Computed values

GFN1-xTB (tight binding) run on InGaAl4As6 in Cm finished: formation energy referenced to the Imm2 phases of InAl2As3 and GaAl2As3 = -17.27 meV atom⁻¹